{"formula": "TlScS2", "sg": "P63/mmc, no. 194", "case": "(11-20) slab, against: TiO2", "xc": "band alignment (HSE06, as a correction to r2SCAN+rVV10)", "conduction-band discontinuity ΔEc with respect to rutile TiO2 (HSE06) [eV]": 1.99, "HSE06 hole injection barrier from rutile TiO2 [eV]": -3.93, "HSE06 barrier height min(Φe, Φh) from TiO2 (rutile) [eV]": -3.93}